With DFT-r2SCAN, we obtain for In2PAs (P3m1) a calculated band gap of 0.52 eV.
With PET-OMAD-S (machine-learned potential), we obtain for SnPb₂S₃ (I4/mmm) (uniaxial strain ∥ [001]: -0.75%) an energy relative to the unstrained cell of 0.632 meV/atom and a uniaxial stress, positive in tension of -1.085 GPa.